Computed values

In0.3125Ga0.6875As0.75Sb0.25/In0.125Al0.625Ga0.25As0.375Sb0.625 heterostructure (substrate: InP(001)); HSE06 + spin-orbit coupling; electron barrier from the first layer into the second: 0.843 eV; hole barrier from the first layer into the second: -0.0148 eV; calculated first layer's gap: 0.495 eV; calculated second layer's gap: 1.32 eV
cubic CuI(110) on top of CuInSe2(110); r²SCAN+rVV10; work of separation: 0.730 J/m²; shortest distance across: 2.33 Å; interface dipole: -0.155 eV
Al(110) on top of AgCd2GaS4(100); r²SCAN+rVV10 (remark: this method failed a lab check: work of separation); work of separation: 0.961 J/m²
Tb2O2Te(103) on top of SnF3(110); r²SCAN+rVV10; work of separation: 1.03 J/m²; shortest distance across: 2.22 Å; interface dipole: -1.76 eV
TiTe2(0001)/Li2S(110); r²SCAN+rVV10 with HSE06 band edges (remark: this method failed a lab check: a barrier's change between two metals on one substrate); electron barrier: 3.10 eV; hole barrier: 1.22 eV
Mg(0001) on top of KTaO3(110); r²SCAN+rVV10; shortest distance across: 2.02 Å; interface dipole: -0.0292 eV
Fm-3m SrCl2(111) on P63/mmc BN(0001); r²SCAN+rVV10 with HSE06 band edges; valence offset (film less substrate): -1.06 eV; conduction offset (film less substrate): 0.0709 eV
ZnSe(110)/BaMg2Sb2(0001) heterojunction, lattice match 2; r²SCAN+rVV10 with HSE06 band edges; valence offset (film less substrate): -1.05 eV; conduction offset (film less substrate): 0.129 eV
FeCo(110) on top of orthorhombic CaSnO3(001); r²SCAN+rVV10 (remark: this method failed a lab check: work of separation); work of separation: 2.33 J/m²
Mg4HgAl2Te8 (space group I-4m2); HSEsol; net magnetic moment: 0.00 μB/atom
cubic ZnS(110)/K2Se(111) heterojunction, lattice match 2; r²SCAN+rVV10 with HSE06 band edges; valence offset (film less substrate): -2.39 eV; conduction offset (film less substrate): -1.95 eV
Ti5Se4(100) on top of ZnSe(110); r²SCAN+rVV10; shortest distance across: 2.86 Å; interface dipole: -0.821 eV
Pt(111) on top of Ti3Al(0001); r²SCAN+rVV10; work of separation: 6.51 J/m²; shortest distance across: 2.61 Å; contact potential: 1.38 eV
W(110) on Ga-ended Ti2GaC(0001) (211 MAX structure); r²SCAN+rVV10; work of separation: 4.72 J/m²; work of adhesion (at most twice the metal's surface energy): 4.72 J/m²; contact angle: 78.0 degrees; spacing: 2.12 Å
BeN4Si2Sr (space group P-62c); DFT-r2SCAN; density: 3.60 g/cm³; energy above competing phases: -51 meV/atom; cohesive energy: 5.70 eV/atom
Co8N (space group Fm-3m); DFT-r2SCAN; bulk modulus: 221 GPa
SrHfO3(010) on top of SrTiO3(110), lattice match 4; r²SCAN+rVV10; work of separation: 1.52 J/m²; shortest distance across: 1.85 Å; interface dipole: -0.145 eV
Sb(0001) on top of NaCl(100); r²SCAN+rVV10; shortest distance across: 3.36 Å; interface dipole: 0.122 eV
Ta2C(01-11)/SrS(100); r²SCAN+rVV10 with HSE06 band edges (remark: this method failed a lab check: a barrier's change between two metals on one substrate); electron barrier: 0.181 eV; hole barrier: 3.24 eV
TbAs(100) on top of CaSe(100); r²SCAN+rVV10 (remark: this method failed a lab check: work of separation); work of separation: 1.39 J/m²
Ni(001) on Al2O3(100) (β-gallia structure); r²SCAN+rVV10; spacing: 2.16 Å
KMgF3(100)/TiO2(101) [I41/amd] heterojunction, lattice match 2; r²SCAN+rVV10 with HSE06 band edges; valence offset (film less substrate): -2.01 eV; conduction offset (film less substrate): 4.20 eV
Cm AlGa3N4(010) [wurtzite (11-20)] on 4H SiC(11-20); r²SCAN+rVV10 with HSE06 band edges; valence offset (film less substrate): -1.32 eV; conduction offset (film less substrate): -0.726 eV
HgCdTe2(100) [zincblende (110)] on top of ZnSnAs2(110); r²SCAN+rVV10; work of separation: 0.570 J/m²; shortest distance across: 2.62 Å; interface dipole: -0.210 eV